DFT results

Within BEEF-vdW, Hf-site Sc (ScHf) in Hf₃Si in Pm3̄n (substituted fraction x = 1/24) is found to have a density of states within about 0.4 eV of the Fermi level of 1.081 states/eV per atom. Nb-site Hf (HfNb) in β-diniobium carbide in P3̄1m (substituted fraction x = 1/18) was studied in DFT (LDA), where its density of states within about 0.4 eV of the Fermi level equals 0.543 states/eV per atom. Within DFT (r2SCAN), La5Si2Sb in Fmmm is found to have a density of states within about 0.4 eV of the Fermi level of 1.097 states/eV per atom. TiNb₂Mo₂Co in I4/mmm was studied in DFT (r2SCAN), where its density of states within about 0.4 eV of the Fermi level equals 0.814 states/eV per atom and its energy of mixing from Ti3Mo2Co and Nb3Mo2Co in the P4/mmm structure equals -30.25 meV/atom. Y2Ir3Si5 in C2/c was studied in hybrid DFT (HSE06), where its density of states within about 0.4 eV of the Fermi level equals 0.288 states/eV per atom. Within DFT-PBEsol, the neutral Al self-interstitial (Alᵢ) in In₃Al₄P₄Sb₃ in R3m (42-atom supercell) is found to have a density of states within about 0.4 eV of the Fermi level of 0.192 states/eV per atom. Within HSE12s, Pt-site As (AsPt) in A15 Mo₃Pt in Pm3̄n (6.25% As substitution) is found to have a density of states within about 0.4 eV of the Fermi level of 0.790 states/eV per atom. WAl₅ in P6₃22 was studied in vdW-DF2, where its density of states within about 0.4 eV of the Fermi level equals 0.189 states/eV per atom. Within optB88-vdW, RuNiGaAl in Pmmm is found to have a density of states within about 0.4 eV of the Fermi level of 0.337 states/eV per atom. Zn substituting for Pd in Pd2Cu2Sn in C2/m (1 in 12) was studied in DFT (r2SCAN), where its density of states within about 0.4 eV of the Fermi level equals 0.330 states/eV per atom. Within LDA+U, Co3CuO in Pm-3m is found to have a density of states within about 0.4 eV of the Fermi level of 0.584 states/eV per atom, a spin polarisation near the Fermi level of -78.64 % and a largest spin moment on one atom of 1.449 μB. C-site N (NC) (site 1 of 3) in ZrTi₅C₆ in P3̄m1 (substituted fraction x = 1/24) was studied in HSEsol, where its density of states within about 0.4 eV of the Fermi level equals 0.110 states/eV per atom. Fe₂CoNi₄ in R3m was studied in TM, where its density of states within about 0.4 eV of the Fermi level equals 1.076 states/eV per atom, its spin polarisation near the Fermi level equals -60.58 % and its largest spin moment on one atom equals 2.533 μB. Zn-site Mg (MgZn) in NbIrZn in P6̄2m (substituted fraction x = 1/9) was studied in hybrid DFT (HSE06), where its density of states within about 0.4 eV of the Fermi level equals 0.585 states/eV per atom. Ge-site Ga (GaGe) in LuCo₂Ge₂ in I4/mmm (substituted fraction x = 1/10) was studied in DFT (r2SCAN), where its density of states within about 0.4 eV of the Fermi level equals 0.520 states/eV per atom. Within r2SCAN+rVV10, a neutral Co monovacancy (VCo) in RuRh₃Co₂Al₆ in P4/mmm (48-atom supercell) is found to have a density of states within about 0.4 eV of the Fermi level of 0.309 states/eV per atom, a spin polarisation near the Fermi level of 11.08 %, a net spin moment of the cell of 2.624 μB and a largest spin moment on one atom of 0.794 μB. Within AM05, a neutral Fe-on-In antisite defect (FeIn) in FeIn₂O₄ in I4₁/amd (28-atom supercell) is found to have a density of states within about 0.4 eV of the Fermi level of 0.553 states/eV per atom, a spin polarisation near the Fermi level of -96.77 %, a net spin moment of the cell of 21.18 μB and a largest spin moment on one atom of 3.736 μB. Ti₃Ni₂Au₃ in P6̄2m was studied in DFT-PBEsol, where its density of states within about 0.4 eV of the Fermi level equals 0.910 states/eV per atom. Within HSE12s, Cs₂Mo₃As₃ in P6̄m2 is found to have a density of states within about 0.4 eV of the Fermi level of 0.368 states/eV per atom. Within DFT (r2SCAN), C-site N (NC) in TiMnGaC in P6̄m2 (substituted fraction x = 1/8) is found to have a density of states within about 0.4 eV of the Fermi level of 0.495 states/eV per atom, a spin polarisation near the Fermi level of 21.58 %, a net spin moment of the cell of 21.86 μB and a largest spin moment on one atom of 3.109 μB. Within TM, W-site Re (ReW) (site 1 of 2) in TaW₄Si₁₀ in I4/mmm (25% Re substitution) is found to have a density of states within about 0.4 eV of the Fermi level of 0.226 states/eV per atom. LaRu₄Cu₃O₁₂ in Im3̄ was studied in DFT (r2SCAN), where its density of states within about 0.4 eV of the Fermi level equals 0.743 states/eV per atom. TiNbVSn in F-43m was studied in DFT-PBEsol (remark: doubtful: the moment doesn't fit the electron count, so bands are partly filled on this k-mesh), where its density of states within about 0.4 eV of the Fermi level equals 0.775 states/eV per atom, its spin polarisation near the Fermi level equals -7.78 % and its largest spin moment on one atom equals 0.801 μB. Within HSEsol, Se-site Te (TeSe) (site 2 of 2) in La₄IrSe₂S in P2/m (substituted fraction x = 1/8) is found to have a density of states within about 0.4 eV of the Fermi level of 0.497 states/eV per atom.